Calculated properties

Formula, Case, Method, Remark, Result
cleavage of adsorbed RuCl₂(CO)₃ to adsorbed RuCl(CO)₃ plus adsorbed Cl on Ru/Si-terminated CsCl-type RuSi(110) precovered to 6.2 CH₃ per nm², simulation cell of 0.97 nm² in the surface plane, rev-vdW-DF2, "the barrier may be too high, as the path starts above the reactants' lowest state; the saddle has no imaginary mode on a rigid slab; the surface itself rearranges; the layer rearranges into a higher form than its reference, and a lower one may exist", "dTS(Ru-Cl), breaking bond 2.95 angstrom; net charge on the adsorbate at the saddle point (Bader partitioning) -1.38 e; ZPE correction to Ea,fwd -0.01 eV"
diamond cubic elemental silicon, "substitutional Ga atom paired with a substitutional S atom, charge 0, spin 1/2, about C3v symmetry, nucleus: Si with 4 Si at 2.36 Å, 4.5 Å from the atom with the most spin, mean of 3 alike", DD-PBE0 on HSE06 geometries, probably depends on the cell's size; the isotropic part lacks core polarization, Fermi-contact hyperfine coupling a for silicon-29 -9.01 MHz; axial spin-dipolar term b of the ²⁹Si A-tensor (A∥ = a_iso + 2b) 0.05 MHz
zinc blende SiGe, "substitutional B on the Ge site paired with a Si-site vacancy, an ordered alloy, charge +1, C3v symmetry, local vibrational mode: the 2nd highest of 4, mostly of atoms other than the defect's B, degenerate, in a phonon gap", r2SCAN meta-GGA, -, largest single-atom fractional contribution to the mode kinetic energy among the 3 Si neighbors 2.04 Å away from the B of the defect 0.30; 2nd highest kinetic energy distribution (KED) fraction among the 3 silicon atoms 2.04 Å from the defect's boron 0.17; mode KE fraction on one Si at 2.04 Å from defect B (3rd highest of 3 values) 0.04; squared amplitude of the normalized mass-weighted eigenvector on a Ge atom close to the defect 0.02
W(C₂H₄)Br* → WBr* + C₂H₄* on W(110), -, harmonic transition-state theory on rev-vdW-DF2, this method missed its lab check on barriers, "log10 of the rate constant of the forward reaction in s⁻¹ at 200 °C -3.7; log10 of the rate constant of the forward reaction in s⁻¹ at 300 °C -0.9; log10 of the rate constant of the forward reaction in s⁻¹ at 400 °C 1.1; log10 of the site-normalized backward rate constant in s⁻¹ at unit coverages, 300 °C 2.1"